First-principles data

compound; system; functional; remark; result
aluminum nitride; complex formed by calcium incorporated on the aluminum sublattice and germanium incorporated on the aluminum sublattice (Ca_Al–Ge_Al), charge +1, spin 1/2, about C1 symmetry, nucleus: N with 3 Al at 1.90 to 1.94 Å and 1 Ca at 2.21 Å, with the most spin; DD-PBE0 on HSE06 geometries; -; "isotropic ¹⁴N hyperfine coupling a 23.4 MHz; axial ¹⁴N hyperfine coupling b (A∥ = a + 2b) 36.0 MHz; quadrupole coupling eQVzz/h of ¹⁴N 5.15 MHz; net spin on the atom (in its Voronoi cell) 0.757 electrons"
B-N bond hydrolysis of B(OH)₂-NHBH₂ (BN cluster model) in water; microsolvated by 3 additional waters, in pure water, associative channel; ωB97M-V/SMD//B3LYP-D4; "this method missed its lab check; a lower path may exist"; log10 of the Eyring rate per bond in s⁻¹ (25 °C, in pure water) -4.9
non-crystalline In–Ga–Zn oxide with [In]:[Ga]:[Zn] = 10:1:1; O atom (bonded to 3 In at 2.07 to 2.11 Å), undefected host, quenched structure no. 6; LAK on r2SCAN geometries; "such values missed their lab check; a learned potential made the glass"; quadrupole coupling C_Q of ¹⁷O 2.89 MHz
MoO₃(ads) on Mo(111); 1.2 nm² surface supercell; r2SCAN+rVV10//rev-vdW-DF2; not checked against measurements; "mean adsorption energy per adsorbate (negative if bound) (0.8 per nm²) -8.36 eV; mean adsorption energy per adsorbate (negative if bound) (1.7 per nm²) -8.34 eV; mean adsorption energy per adsorbate (negative if bound) (2.5 per nm²) -8.25 eV; mean adsorption energy per adsorbate (negative if bound) (3.3 per nm²) -7.93 eV; mean adsorption energy per adsorbate (negative if bound) (4.2 per nm²) -7.49 eV"
non-crystalline In–Ga–Zn oxide with [In]:[Ga]:[Zn] = 1:3:2; "O atom (bonded to 1 Ga and 2 Zn; 3.11 Å from the defect) at an O vacancy (charge +2; the missing O was bonded to 3 Ga; nearest metals Ga at 1.9 Å, Ga at 2.1 Å, Ga at 2.4 Å, Ga at 3.3 Å and Ga at 3.3 Å)"; HSE06 on r2SCAN geometries; "such values missed their lab check; a learned potential made the glass; includes a lasting rearrangement of the glass"; quadrupole coupling C_Q of ¹⁷O 4.45 MHz
magnesia; boron incorporated on the magnesium sublattice (B_Mg), charge -1, C4v symmetry, atom: the defect's B, with 1 O as neighbours; r²SCAN; -; "on-site force constant (stiffest axis, with all other atoms held) 25.9 eV/Å²; on-site force constant (middle axis, with all other atoms held) 8.40 eV/Å²; on-site force constant (softest axis, with all other atoms held) 8.17 eV/Å²"
chlorine-terminated (101) surface of α-cristobalite SiO₂ with 4.9 Cl atoms/nm²; "Ga atom (in C2H6Ga; bonded to 2 C, and to Cl of the surface) of reacted GaMe3 (split into C2H6ClGa (with Cl from the slab, with no bond to the surface) and CH3 (on Si)), adsorbed at an areal density of 0.61/nm²"; r2SCAN ΔSCF on r2SCAN+rVV10 geometries; "its lab check passed, but had no case like this; its calibration, in a metal, may not carry over; other products may be lower"; core-level Ga 2p3/2 binding energy (from the vacuum level of the adsorbate-free surface, calibrated to one measured line) 1123.46 eV
rutile germanium oxide; strontium incorporated on the germanium sublattice (Sr_Ge), dopant-favourable growth limit, (Δμ_Sr, Δμ_Ge) = (-6.12, -3.25) eV with respect to the elements; r2SCAN with HSE06 band edges + a polaron self-interaction correction; "not converged with the cell's size; not checked against measurements"; formation energy with Fermi level at valence band top (charge -1) 9.26 eV
reaction cyclo[CCCHCHCHCH]* → cyclo[CCCCHCHCH]* + H* on Si-terminated tetragonal WSi2(112) precovered with 14.5 Si per nm²; 1.24 nm² surface supercell; rev-vdW-DF2; "this method missed its lab check on clean surfaces' barriers; the surface itself rearranges; the layer rearranges into a lower form than its reference; the barrier may be far too high, as the path may not begin at the reactant's lowest pose; the search may have missed a lower arrangement of the layer"; reverse activation barrier from the separately adsorbed products 1.87 eV
F at the Σ3 (112)[1-10] symmetric tilt grain boundary (coherent twin) in bcc W; substituting for W, 1.36 solute atoms per nm²; PBEsol + Landauer transport; "the same calculation in r2SCAN missed its lab check on pure metals' clean boundaries; may not be converged"; "specific resistance added to the clean boundary's 0.2 fΩ m²; specific resistance 1.16 fΩ m²; mean electron reflection probability 51.8 %; Landauer conductance per area 0.4445 ×10¹⁵ S/m²"
the aqueous cleavage of the Zr-N bond of ZrF3-NH2 (a cluster model of the oxidised surface of a nitride of Zr) by water; 3 further explicit waters, in pure water, hydrolysis; ωB97M-V/SMD//B3LYP-D4; "this method missed its lab check; includes the metal's uptake of water; the metal may hold too few waters"; "Gibbs energy of the reactant complex relative to the separated reactants (25 °C) -149.1 kJ/mol; Gibbs energy of the transition state relative to the separated reactants (Zr-N breaks, 25 °C) -103.2 kJ/mol; Gibbs energy of the product complex relative to the separated reactants (25 °C) -147.8 kJ/mol"
bare Ge(100) in the p(2×2) buckled-dimer reconstruction; "C atom (in CH3O; bonded to 3 H and O) of the adsorbed product of the step MeOH → OMe* + H* (MeOH dissociates at a bond to H), adsorbed at an areal density of 0.78/nm²"; r2SCAN+rVV10; the product may have lower forms; "shortest bond length C-H 1.09 Å; longest bond length C-H 1.10 Å; bond length C-O 1.42 Å; height above the adsorbate-free surface's top heavy atom 1.4 Å"